{"formula": "O4Ra2Si", "sg": "P-3m1", "xc": "r²SCAN", "calculated density [g/cm^3]": 7.04, "energy relative to competing phases [meV atom⁻¹]": 95, "atomisation energy per atom [eV atom⁻¹]": 5.78}
{"formula": "Br2La2Te", "sg": "R-3m", "xc": "r2SCAN+rVV10", "calculated density [g/cm^3]": 5.49, "energy relative to competing phases [meV atom⁻¹]": 37, "atomisation energy per atom [eV atom⁻¹]": 4.73, "total density of states (TDOS) at EF [per eV per atom]": 0.45}
{"formula": "F2NbO2Tl", "sg": "Pc", "xc": "r²SCAN", "calculated density [g/cm^3]": 6.48, "energy relative to competing phases [meV atom⁻¹]": -1, "atomisation energy per atom [eV atom⁻¹]": 5.38}
{"formula": "O2SnZn", "sg": "Cmc21", "xc": "r2SCAN+rVV10", "calculated density [g/cm^3]": 5.83, "energy relative to competing phases [meV atom⁻¹]": 78, "atomisation energy per atom [eV atom⁻¹]": 4.20}
{"formula": "MgNi", "sg": "P4/mmm", "xc": "PBEsol", "calculated density [g/cm^3]": 5.06, "energy relative to competing phases [meV atom⁻¹]": 76, "total density of states (TDOS) at EF [per eV per atom]": 0.56}
{"formula": "C3CsN3Ru", "sg": "P4bm", "xc": "r2SCAN+rVV10", "calculated density [g/cm^3]": 3.70, "energy relative to competing phases [meV atom⁻¹]": 31, "atomisation energy per atom [eV atom⁻¹]": 5.87}
{"formula": "CsAg3Hg2SnAs4Se12", "sg": "P-42c", "xc": "r2SCAN+rVV10", "calculated density [g/cm^3]": 5.70, "energy relative to competing phases [meV atom⁻¹]": 0, "atomisation energy per atom [eV atom⁻¹]": 2.92}
{"formula": "Co3LiNi4Si14", "sg": "R3", "xc": "r²SCAN", "calculated density [g/cm^3]": 4.97, "energy relative to competing phases [meV atom⁻¹]": 34, "atomisation energy per atom [eV atom⁻¹]": 4.92, "total density of states (TDOS) at EF [per eV per atom]": 0.11}